Calculations on a neutral carbon-on-selenium antisite defect (C$_{\mathrm{Se}}$) in Y$_{8}$CTe$_{4}$Se$_{3}$ (space group R-3m, rhombohedral) (32-atom supercell, referenced to the pure elements) with r2SCAN+SOC (remark: doubtful: it includes the strain energy of another functional's geometry) yield an energy of formation of 2.6 eV. Calculations on a freestanding sheet of VPtS$_{2}$Se$_{2}$ (space group C2/m, monoclinic) (1-layer slab) with r2SCAN+D3(BJ) yield a mean nearest-neighbour distance of 2.399 angstrom, a vertical distance between the top and bottom atoms of 3.000 angstrom, a cell length a of 3.441 angstrom and a unit-cell parameter b of 12.12 angstrom. Calculations on a NbCo$_{2}$(10-10) slab (space group P6$_{3}$/mmc, hexagonal) (8.2 Å thick layer) with DFT-PBEsol yield a total magnetic moment per atom of 0.1 μB per atom. With PET-OMAD-S (machine-learned potential), we obtain for a bromine-on-sulfur substitution (Br$_{\mathrm{S}}$) in PtPS (space group P2$_{1}$3, cubic) (site fraction 1/16) a substitution energy E$_{sub}$ of 1.5 eV. Calculations on Ga6As5Sb (space group Pm) with DFT-r2SCAN yield a cell length a of 7.036 angstrom, a unit-cell parameter b of 4.067 angstrom and a lattice parameter c of 9.948 angstrom. Calculations on HfIr$_{3}$Ge$_{4}$ (space group Pm, monoclinic) with DFT-r2SCAN yield a density of states N(E) averaged over approximately E$_{F}$ ± 0.4 eV of 0.409 states/eV per atom. With DFT-r2SCAN, we obtain for a Sc$_{3}$CoIn(10-10) slab (space group P6$_{3}$/mmc, hexagonal) (17.7 Å thick layer) a density of states N(E) averaged over approximately E$_{F}$ ± 0.2 eV of 0.762 states/eV per atom. With DFT (LDA), we obtain for a selenium-on-oxygen substitution (Se$_{\mathrm{O}}$) (site 1 of 2) in CdTlN$_{3}$O$_{6}$ (space group R3, rhombohedral) (with 8.33% selenium) a calculated max. energy gap near E$_{F}$ of 0.986 eV and a calculated energy gap between occupied and unoccupied states of 0.986 eV. With DFT-r2SCAN, we obtain for CaBiSe2Br (space group C2/m) an average electron effective mass of 0.32 m₀. Calculations on EuCa$_{2}$Sn$_{4}$ (space group Immm, orthorhombic) with DFT-HSE06 yield a density of states N(E) averaged over approximately E$_{F}$ ± 0.4 eV of 0.376 states/eV per atom, a spin polarization near the Fermi level of 7.62 % and a maximum site-projected spin moment of 7.032 Bohr magnetons. With DFT-HSE06, we obtain for an arsenic-on-nitrogen substitution (As$_{\mathrm{N}}$) in θ-TaN (site fraction 1/18) (remark: doubtful: it includes the strain energy of another functional's geometry) a substitution energy E$_{sub}$ of 5.2 eV. Calculations on a Pd$_{4}$Au$_{3}$Al(100) slab (space group I4/mmm, tetragonal) (6.1 Å thick layer) with r2SCAN+D3(BJ) yield a work function of 5.1 eV. With SG4, we obtain for Ti$_{3}$Rh$_{2}$NiGaAl$_{2}$ (space group Amm2, orthorhombic) a density of states N(E) averaged over approximately E$_{F}$ ± 0.4 eV of 0.582 states/eV per atom. With DFT (LDA), we obtain for Ca$_{2}$Ru$_{2}$O$_{7}$ (space group I4$_{1}$/amd, tetragonal) a density of states N(E) averaged over approximately E$_{F}$ ± 0.4 eV of 0.679 states/eV per atom. With SevenNet-0 (machine-learned potential), we obtain for ordered Mg$_{0.25}$Zn$_{0.75}$O (space group Pmmm, orthorhombic) a mean atomic volume of 10 A^3/atom. With MACE-MPA-0 (machine-learned potential), we obtain for a magnesium-on-titanium substitution (Mg$_{\mathrm{Ti}}$) (site 3 of 3) in Ti$_{5}$Ir$_{3}$ (space group P4/mmm, tetragonal) (site fraction 1/20) a substitution energy E$_{sub}$ of 1.1 eV. Calculations on TiRu$_{5}$Al$_{4}$ (space group P4/mmm, tetragonal) with OFR2 (remark: doubtful: it includes the strain energy of another functional's geometry) yield a formation energy of -0.7 eV atom⁻¹. Calculations on a neutral platinum-on-silver antisite defect (Pt$_{\mathrm{Ag}}$) (site 5 of 7) in PtPdAg$_{14}$ (space group Amm2, orthorhombic) (32-atom supercell, referenced to the pure elements) with PET-MAD-S 1.6 (machine-learned potential) yield an energy of formation of 0.0 eV. With DFT-r2SCAN, we obtain for an ordered Ba$_{0.8}$Sr$_{0.2}$Zn(110) slab (space group P4/mmm, tetragonal) (5.6 Å thick layer) a work function of 2.4 eV. Calculations on PdPtNi2Ge2 (space group P21/m) with DFT-r2SCAN yield a cell length a of 6.186 angstrom, a unit-cell parameter b of 3.635 angstrom, a lattice parameter c of 7.228 angstrom, a crystallographic density D$_{x}$ of 11.53 g/cm3, a mean nearest-neighbour distance of 2.388 angstrom and a cell angle beta (conventional cell) of 90.03 degrees. With DFT-r2SCAN, we obtain for La3NiSn (space group P63/mmc) a cell length a of 7.553 angstrom and a lattice parameter c of 5.794 angstrom. With DFT-PBEsol, we obtain for a slab model of the (11-20) surface of YScAu$_{2}$Ga$_{2}$ (≈9 Å thick, Au → Ag substitution at the outermost Au sites) a calculated E$_{g}$ of 0.0 eV. Calculations on SrPtIn (space group P2$_{1}$3, cubic) with PET-OMat-S (machine-learned potential) yield a lowest optical-branch frequency at the BZ center (negative for an imaginary mode) of 34.96 1/cm. Calculations on a neutral hydrogen-site vacancy (V$_{\mathrm{H}}$) in RbHS (space group P2$_{1}$/m, monoclinic) (cell size N$_{atoms}$ = 36) with DFT-PBEsol yield a total spin moment m$_{s}$ of the cell of 1 Bohr magnetons. With SevenNet-0 (machine-learned potential), we obtain for a carbon-on-nitrogen substitution (C$_{\mathrm{N}}$) in FePdNi$_{2}$N (space group P4/mmm, tetragonal) (site fraction 1/6) a substitution energy E$_{sub}$ of -0.2 eV. With SG4, we obtain for a neutral chlorine-site vacancy (V$_{\mathrm{Cl}}$) in a sheet of HgTeCl (36-atom supercell, referenced to the pure elements) (remark: doubtful: it includes the strain energy of another functional's geometry) an energy of formation of 2.3 eV. With DFT-PBEsol, we obtain for the (11-20) surface of HNiOCl (space group P63mc) (5.0 Å film) an EA of 5.8 eV. Calculations on a neutral mercury-on-sulfur antisite defect (Hg$_{\mathrm{S}}$) (site 3 of 3) in HgZn$_{5}$S$_{3}$Se$_{3}$ (space group Pmm2, orthorhombic) (24-atom supercell, referenced to the pure elements) with DFT-r2SCAN yield an energy of formation of 2.8 eV. With DFT-PBEsol, we obtain for SrMg$_{3}$Cu (space group P2$_{1}$/m, monoclinic) a formation energy of 0.0 eV atom⁻¹. With DFT-r2SCAN, we obtain for the (010) surface of InAl3P4 (space group Cm) (3.9 Å film) a calculated E$_{g}$ of 2.5 eV. Calculations on FeCoTe4 (space group P2/m) with HSE12 yield a maximum site-projected spin moment of 3.002 Bohr magnetons. With MS-PBEl, we obtain for a zirconium-on-scandium substitution (Zr$_{\mathrm{Sc}}$) in LiSc$_{2}$RuO$_{6}$ (space group P2$_{1}$/c, monoclinic) (site fraction 1/8) (remark: not the ground state; doubtful: it includes the strain energy of another functional's geometry) a substitution energy E$_{sub}$ of -0.7 eV.